Simulation summary

DFT-r2SCAN predicts that WMo2 (space group P-3m1) has an imaginary dielectric function ε2 (interband only) at 0.5 eV of 18, an imaginary dielectric function ε2 (interband only) at 0.75 eV of 23, an imaginary dielectric function ε2 (interband only) at 1 eV of 21, an imaginary dielectric function ε2 (interband only) at 1.25 eV of 18, an imaginary dielectric function ε2 (interband only) at 1.5 eV of 21 and an imaginary dielectric function ε2 (interband only) at 2 eV of 28. DFT-r2SCAN predicts that Ca2MgAg2 (space group P4/mbm) has an imaginary dielectric function ε2 (interband only) at 3 eV of 3.1 and an imaginary dielectric function ε2 (interband only) at 5 eV of 2.6. r2SCAN+rVV10 predicts that La4YP5 (space group I4/m) has an imaginary dielectric function ε2 (interband only) at 0.5 eV of 10, an imaginary dielectric function ε2 (interband only) at 0.75 eV of 10, an imaginary dielectric function ε2 (interband only) at 1 eV of 9.3, an imaginary dielectric function ε2 (interband only) at 1.25 eV of 8.4, an imaginary dielectric function ε2 (interband only) at 1.5 eV of 8.1 and an imaginary dielectric function ε2 (interband only) at 2 eV of 8.3. DFT-r2SCAN gives Mg8AuGa2 (space group C2/m) an imaginary dielectric function ε2 (interband only) at 3 eV of 9.5 and an imaginary dielectric function ε2 (interband only) at 5 eV of 1.8. r2SCAN+rVV10 predicts that CaLa2CBi (space group P4/mmm) has an imaginary dielectric function ε2 (interband only) at 3 eV of 11 and an imaginary dielectric function ε2 (interband only) at 5 eV of 7.1. DFT-r2SCAN predicts that Ti8Ta (space group I4/mmm) has an imaginary dielectric function ε2 (interband only) at 0.5 eV of 23, an imaginary dielectric function ε2 (interband only) at 0.75 eV of 28, an imaginary dielectric function ε2 (interband only) at 1 eV of 32, an imaginary dielectric function ε2 (interband only) at 1.25 eV of 34, an imaginary dielectric function ε2 (interband only) at 1.5 eV of 23 and an imaginary dielectric function ε2 (interband only) at 2 eV of 17. DFT-r2SCAN predicts that Ba3Zn2Si2 (space group C2/m) has an imaginary dielectric function ε2 (interband only) at 3 eV of 9.9 and an imaginary dielectric function ε2 (interband only) at 5 eV of 6.4. r2SCAN+rVV10 gives La6CSe5 (space group C2/m) an imaginary dielectric function ε2 (interband only) at 0.5 eV of 30, an imaginary dielectric function ε2 (interband only) at 0.75 eV of 12, an imaginary dielectric function ε2 (interband only) at 1 eV of 4.4, an imaginary dielectric function ε2 (interband only) at 1.25 eV of 2.3, an imaginary dielectric function ε2 (interband only) at 1.5 eV of 1.4 and an imaginary dielectric function ε2 (interband only) at 2 eV of 3.0. r2SCAN+rVV10 gives Ce3MnBi5 (space group P6_3/mcm) an imaginary dielectric function ε2 (interband only) at 0.5 eV of 44, an imaginary dielectric function ε2 (interband only) at 0.75 eV of 36, an imaginary dielectric function ε2 (interband only) at 1 eV of 22, an imaginary dielectric function ε2 (interband only) at 1.25 eV of 22, an imaginary dielectric function ε2 (interband only) at 1.5 eV of 24 and an imaginary dielectric function ε2 (interband only) at 2 eV of 21. DFT-r2SCAN predicts that Sr2Cu9Al (space group Cmmm) has an imaginary dielectric function ε2 (interband only) at 0.5 eV of 82, an imaginary dielectric function ε2 (interband only) at 0.75 eV of 45, an imaginary dielectric function ε2 (interband only) at 1 eV of 28, an imaginary dielectric function ε2 (interband only) at 1.25 eV of 18, an imaginary dielectric function ε2 (interband only) at 1.5 eV of 14 and an imaginary dielectric function ε2 (interband only) at 2 eV of 8.3. DFT-r2SCAN predicts that LaMg9Pt2 (space group I4_1/amd) has an imaginary dielectric function ε2 (interband only) at 3 eV of 8.1 and an imaginary dielectric function ε2 (interband only) at 5 eV of 3.7. DFT-r2SCAN gives MgRu2Sb (space group Fm-3m) an imaginary dielectric function ε2 (interband only) at 0.5 eV of 10, an imaginary dielectric function ε2 (interband only) at 0.75 eV of 3.0, an imaginary dielectric function ε2 (interband only) at 1 eV of 1.5, an imaginary dielectric function ε2 (interband only) at 1.25 eV of 1.9, an imaginary dielectric function ε2 (interband only) at 1.5 eV of 4.1 and an imaginary dielectric function ε2 (interband only) at 2 eV of 13. DFT-r2SCAN gives BaAu3Ga4 (space group P4/mmm) an imaginary dielectric function ε2 (interband only) at 3 eV of 7.6 and an imaginary dielectric function ε2 (interband only) at 5 eV of 4.5. DFT-r2SCAN predicts that Ca3LaZn4 (space group P4/mmm) has an imaginary dielectric function ε2 (interband only) at 0.5 eV of 86, an imaginary dielectric function ε2 (interband only) at 0.75 eV of 59, an imaginary dielectric function ε2 (interband only) at 1 eV of 26, an imaginary dielectric function ε2 (interband only) at 1.25 eV of 17, an imaginary dielectric function ε2 (interband only) at 1.5 eV of 15 and an imaginary dielectric function ε2 (interband only) at 2 eV of 16. DFT-r2SCAN predicts that SrCaNi4Si2 (space group P-6m2) has an imaginary dielectric function ε2 (interband only) at 3 eV of 7.1 and an imaginary dielectric function ε2 (interband only) at 5 eV of 4.8. DFT-r2SCAN predicts that Ba2AuAl7 (space group P-4m2) has an imaginary dielectric function ε2 (interband only) at 0.5 eV of 48, an imaginary dielectric function ε2 (interband only) at 0.75 eV of 36, an imaginary dielectric function ε2 (interband only) at 1 eV of 27, an imaginary dielectric function ε2 (interband only) at 1.25 eV of 22, an imaginary dielectric function ε2 (interband only) at 1.5 eV of 20 and an imaginary dielectric function ε2 (interband only) at 2 eV of 29. DFT-r2SCAN predicts that Nb4SiC3 MAX phase has an imaginary dielectric function ε2 (interband only) at 0.5 eV of 67, an imaginary dielectric function ε2 (interband only) at 0.75 eV of 42, an imaginary dielectric function ε2 (interband only) at 1 eV of 34, an imaginary dielectric function ε2 (interband only) at 1.25 eV of 42, an imaginary dielectric function ε2 (interband only) at 1.5 eV of 33 and an imaginary dielectric function ε2 (interband only) at 2 eV of 24. DFT-r2SCAN predicts that lautite (CuAsS) (space group Pnma) has an imaginary dielectric function ε2 (interband only) at 3 eV of 13 and an imaginary dielectric function ε2 (interband only) at 5 eV of 4.2. DFT-r2SCAN gives Mg2Pd2Au (space group Cmc21) an imaginary dielectric function ε2 (interband only) at 0.5 eV of 112, an imaginary dielectric function ε2 (interband only) at 0.75 eV of 67, an imaginary dielectric function ε2 (interband only) at 1 eV of 38, an imaginary dielectric function ε2 (interband only) at 1.25 eV of 22, an imaginary dielectric function ε2 (interband only) at 1.5 eV of 17 and an imaginary dielectric function ε2 (interband only) at 2 eV of 11. DFT-r2SCAN gives TaW (space group Cmme) an imaginary dielectric function ε2 (interband only) at 3 eV of 18 and an imaginary dielectric function ε2 (interband only) at 5 eV of 17. DFT-r2SCAN predicts that Hf6Al7 (space group R-3m) has an imaginary dielectric function ε2 (interband only) at 3 eV of 17 and an imaginary dielectric function ε2 (interband only) at 5 eV of 9.5. DFT-r2SCAN gives ordered CoGa0.5Al0.5 (space group P4/mmm) an imaginary dielectric function ε2 (interband only) at 3 eV of 10 and an imaginary dielectric function ε2 (interband only) at 5 eV of 10. DFT-r2SCAN predicts that Ba2Bi2O5 (space group P4/mmm) has an imaginary dielectric function ε2 (interband only) at 3 eV of 3.9 and an imaginary dielectric function ε2 (interband only) at 5 eV of 4.1. DFT-r2SCAN gives LaAgGa (space group P-6m2) an imaginary dielectric function ε2 (interband only) at 0.5 eV of 44, an imaginary dielectric function ε2 (interband only) at 0.75 eV of 37, an imaginary dielectric function ε2 (interband only) at 1 eV of 39, an imaginary dielectric function ε2 (interband only) at 1.25 eV of 24, an imaginary dielectric function ε2 (interband only) at 1.5 eV of 28 and an imaginary dielectric function ε2 (interband only) at 2 eV of 19.